## oxygen transfer from adsorbed MoO2Cl to the Si-terminated (10-11) surface of hexagonal MoSi2 to form adsorbed MoOCl
rev-vdW-DF2 results
remark: this method puts whole depositions too far uphill
energy of reaction with all species adsorbed separately: -0.03 eV

## an O vacancy near the interface of HfO2/SiO2 on Si(001), 0.3 Å into the Si from interface 1, the upper (001) face of Si against SiO2, total charge 0, reaction: Si-Si + H2 → Si-H + H-Si
r²SCAN + transition-state theory with a kT/h prefactor results
remark: one path at one site in one model; not checked against measurements
log10 of the zero-point-energy-corrected forward reaction frequency in Hz (s⁻¹) at 125 °C: -16.3
log10 of the zero-point-energy-corrected forward reaction frequency in Hz (s⁻¹) at 400 °C: -4.1
log10 of the ZPE-corrected reverse rate constant in s⁻¹ at 125 °C: -4.5
log10 of the ZPE-corrected reverse rate constant in s⁻¹ at 400 °C: 2.8

## gas-phase dissociative electron attachment e⁻ + RuCpCl → RuCl⁻ + Cp
PBE0-D3(BJ)//ωB97X-D3(BJ) results
remark: not checked against measurements
thermodynamic energy threshold E_thr at 0 K: 2.95 eV

## a-Si3N4 with 4.3 NH2/nm² and 4.3 NH/nm², (cyclopentadienyl)tris(dimethylamido)hafnium adsorbed on a full inhibitor layer of acetic acid (bound by AcOH + NH2* → C2H3O2* + NH3; 4.3 per nm²), less one molecule per cell,, 1.16 nm² cell
ωB97M-V//r²SCAN+rVV10 results
remark: not checked against measurements; one patch of a glass that a learned potential made; the slab has a lower form
non-dissociative adsorption energy (negative if bound): -1.11 eV